Calculated properties

r2SCAN predicts that argentic fluoride (space group No. 140) has a nearest-neighbour Ag–F distance of 1.97 Å.